First-principles data

At the HSE06 on r2SCAN geometries level, a Ga atom (bonded to 4 O; 2.93 Å from the defect) at interstitial H (charge -1; as a hydroxyl; nearest metals In at 2.5 Å, Zn at 2.5 Å, In at 2.8 Å, Ga at 2.9 Å and In at 3.0 Å) in amorphous InGaZnO4 of low density (4.75 g/cm³) (remark: such values missed their lab check; a learned potential made the glass; metals trap two of the electrons, and in HSE06 such forms are almost never as stable as charge +1) shows a ⁷¹Ga C_Q of 12.7 MHz.